La3Pd4Al4 (Immm) by r²SCAN => mean atomic volume 20.7 Å^3/atom
La4O3N (Cmmm) by r²SCAN => second-order elastic constant C11 214 GPa, second-order elastic constant C12 73.3 GPa, second-order elastic constant C13 107 GPa, second-order elastic constant C22 254 GPa, second-order elastic constant C23 73.8 GPa, second-order elastic constant C33 219 GPa
Ta4MoMn (P4/mmm) by r²SCAN => average QTAIM charge of Ta 0.32 e, average QTAIM charge of Mo -0.60 e, average QTAIM charge of Mn -0.69 e
GaGeI3 (Cmcm) by r²SCAN+rVV10 => I 5p PDOS per atom integrated over occupied states 5.1, occupied I 5p band center relative to the valence band maximum -2.14 eV